DFT results

trifluoroacetylacetone (enol) adsorbed on bare monoclinic ZrO2(-111), molecular adsorption, coverage 0.75 nm⁻²; RPBE-D3//r2SCAN+rVV10 (remark: not checked against measurements; at best metastable, as a reacted form is lower in r2SCAN+rVV10); E_ads (negative for stable adsorption): -1.31 eV
aniline adsorbed on β-Si3N4(10-10) with 4.5 NH2 and 4.5 NH per nm², molecular adsorption, coverage 0.76 nm⁻²; ωB97M-V//r2SCAN+rVV10 (remark: not checked against measurements); E_ads (negative for stable adsorption): -0.88 eV
NH2 adsorbed on fluorinated α-Al2O3(1-102), with 8.2 terminal F and 8.2 bridging F per nm², coverage 0.82 per nm², intact; RPBE-D3//r2SCAN+rVV10 (remark: not checked against measurements; the surface is metastable, as it has a lower form; a bond of the surface opens); E_ads (negative for stable adsorption): -1.81 eV
AsH3 adsorbed on GaN(0001), with OH on three in four of the top Ga atoms and H2O on the rest, coverage 0.95 per nm², intact; HSE06-D3//r2SCAN+rVV10 (remark: not checked against measurements; the slab has an unscreened polarization field; the surface is metastable, as it has a lower form); E_ads (negative for stable adsorption): -0.27 eV